First-principles data

Q: What does r2SCAN give for a Fe-on-Pt substitution in hexagonal Sn3Pt2 (space group P63/mmc) (25% Fe)?
A: The density of states within about 0.4 eV of the Fermi level is 0.367 states/eV per atom, the spin polarisation near the Fermi level is -14.88 %, the net spin moment of the cell is 2.344 μB and the largest spin moment on one atom is 2.553 μB.

Q: What does HSE06 give for the (010) surface plane of orthorhombic SnCsF3 (space group Pnma) (6.8 Å film)?
A: The calculated band gap is 3.6 eV.